La1 Lu1 O6 Y2 (P3m1, trigonal) was studied in SevenNet-0 (machine-learned potential) (remark: doubtful: the cell and its end members may not have kept one structure), where its mixing energy relative to LaYO3 and LuYO3 in the P3m1 structure equals 17.81 meV atom⁻¹.